{"compound": "methylated amorphous SiO₂ as a model for SiOCH, with 2.8 Si–CH₃ nm⁻² and 1.4 OH nm⁻²", "system": "reaction O-[C3H9Si]* + TiBr4 → O-TiBr3* + [C3H9Si]Br at a full inhibitor layer of (dimethylamino)trimethylsilane (bound by SiMe3(NMe2) + H* → SiC3H9* + C2H7N; 0.7 per nm²), lateral cell area 1.45 nm², under 10 Pa of gas", "method": "transition-state theory on r²SCAN+rVV10", "remark": "not checked against measurements; one patch of a glass that a learned potential made; the slab may have a lower form; with estimated vibrations", "log10 of the net turnover frequency in s⁻¹ at 250 °C, neglecting competing reactions": -13.4, "log10 of the net turnover frequency in s⁻¹ at 400 °C, neglecting competing reactions": -10.5, "log10 of the net turnover frequency in s⁻¹ at 550 °C, neglecting competing reactions": -8.5}
{"compound": "clean Ru(0001)", "system": "reaction HfCp(NMe2)3 → C11H22HfN3* + H* (by C-H scission; HfCp(NMe2)3 = (cyclopentadienyl)tris(dimethylamido)hafnium) at a full inhibitor layer of thiophene (bound by thiophene → C4H4S*; 2.5 per nm²), less one molecule per cell,, lateral cell area 1.57 nm², under 10 Pa of gas", "method": "transition-state theory on optB88-vdW//r²SCAN+rVV10", "remark": "not checked against measurements; assumes that the H is carried off; with estimated vibrations", "log10 of the net turnover frequency in s⁻¹ at 150 °C, neglecting competing reactions": 3.5, "log10 of the net turnover frequency in s⁻¹ at 250 °C, neglecting competing reactions": 1.5, "log10 of the net turnover frequency in s⁻¹ at 350 °C, neglecting competing reactions": 0.2}
{"compound": "amorphous Si3N4 with 4.3 NH2 and 4.3 NH per nm²", "system": "reaction N-H* + Mo(MeCp)(CO)2(NO) → N-Mo(CO)2(NO)* + MeCpH (Mo(MeCp)(CO)2(NO) = dicarbonyl(methylcyclopentadienyl)(nitrosyl)molybdenum) at a full inhibitor layer of acetic acid (bound by AcOH + NH2* → C2H3O2* + NH3; 4.3 per nm²), 1.16 nm² cell, gas at 10 Pa", "method": "transition-state theory on ωB97M-V//r²SCAN+rVV10", "remark": "not checked against measurements; its edge-sharing tetrahedra may be unusually reactive; one patch of a glass that a learned potential made; the slab has a lower form; with estimated vibrations", "log10 of the net turnover frequency in s⁻¹ at 150 °C, neglecting competing reactions": -25.1, "log10 of the net turnover frequency in s⁻¹ at 250 °C, neglecting competing reactions": -20.7, "log10 of the net turnover frequency in s⁻¹ at 350 °C, neglecting competing reactions": -17.8}
{"compound": "amorphous HfO₂ film surface with an areal OH density of 6.7/nm²", "system": "reaction O-H* + Hf(OtBu)4 → O-Hf(OtBu)3* + tBuOH (Hf(OtBu)4 = tetrakis(tert-butoxo)hafnium) at a full inhibitor layer of bis(dimethylamino)dimethylsilane (bound by SiMe2(NMe2)2 + H* → SiC4H12N* + C2H7N; 1.7 per nm²), lateral cell area 1.19 nm², under 10 Pa of gas", "method": "transition-state theory on ωB97M-V//r²SCAN+rVV10", "remark": "not checked against measurements; a higher saddle may lie on the way; a surface atom is drawn up, over an unknown barrier; an unconfirmed saddle; crowded by its periodic images; one patch of a glass that a learned potential made; with estimated vibrations", "log10 of the net turnover frequency in s⁻¹ at 150 °C, neglecting competing reactions": -10.2, "log10 of the net turnover frequency in s⁻¹ at 250 °C, neglecting competing reactions": -9.1, "log10 of the net turnover frequency in s⁻¹ at 350 °C, neglecting competing reactions": -8.3}
{"compound": "amorphous Al2O3 with 7.2 OH per nm²", "system": "reaction O-H* + Hf(NMe2)4 → O-Hf(NMe2)3* + HNMe2 (Hf(NMe2)4 = tetrakis(dimethylamido)hafnium) at a full inhibitor layer of butylphosphonic acid (bound by BuPO3H2 + OH* → PC4H10O3* + H2O; 5.4 per nm²), 1.11 nm² cell, gas at 10 Pa", "method": "transition-state theory on HSE06-D3(BJ)//r²SCAN+rVV10", "remark": "not checked against measurements; from a constrained structure, not a true saddle; one patch of a glass that a learned potential made; the final products' energy is unknown; the reference layer relaxed to a lower form; the slab has a lower form; with estimated vibrations", "log10 of the net turnover frequency in s⁻¹ at 150 °C, neglecting competing reactions": -171.2, "log10 of the net turnover frequency in s⁻¹ at 250 °C, neglecting competing reactions": -139.5, "log10 of the net turnover frequency in s⁻¹ at 350 °C, neglecting competing reactions": -118.0}